DFT results

Formula	Space group	Case	Theory	Result
AlCrO₃	R3̄, No. 148	-	r2SCAN	net moment 0.0 μB per atom
La₂SbAs	R3̄m, No. 166	compare: mixture	PBEsol	volume in PBEsol 30.94 Å³ per atom; formation energy in PBEsol -1.383 eV per atom
Cs₂CdI₂Br₂	Ama2, No. 40	-	HSE06	calculated band gap 4.4 eV
Mg9B2N8	P63/mmc	-	r2SCANh	calculated band gap 2.6 eV
Ba₂Sn₂TeSe₃	Pc, No. 7	-	HSE06+D3	calculated least direct gap 1.82 eV; density 5.92 g/cm³
Cs₂VAs₂	Ibam, No. 72	-	a learned potential, which relaxed it where DFT didn't	volume, as a learned potential alone relaxes it 34.85 Å³ per atom; formation energy, as a learned potential alone relaxes it -0.550 eV per atom; energy above rivals, as a learned potential alone relaxes it -17 meV per atom
ThMnCuGe₂	I4̄m2, No. 119	-	r2SCAN	density 9.02 g/cm³; energy above competing phases 33 meV/atom; cohesive energy 4.69 eV/atom; states at Fermi level 0.36 per eV per atom
Ce₂Mg₂Al₆C₇	R3̄m, No. 166	-	r2SCAN	energy of formation -0.3 eV per atom